DFT results

compound & space group & theory & largest atomic spin magnetic moment [μ_B] \\
\hline
H$_{12}$CuPbN$_{2}$O$_{6}$ & No. 2 & HSE & 0.703 \\
Cs$_{6}$FeCoO$_{5}$ & No. 8 & PBE+U & 3.650 \\